Computed values

Q: What does HSE06 give for the monoclinic Ba₈Pt₃Pd₂(110) surface [C2/m, monoclinic] (film 15.3 angstroms in thickness) (remark: doubtful: it includes the strain energy of another functional's geometry)?
A: The surface energy is 0.40 J/m².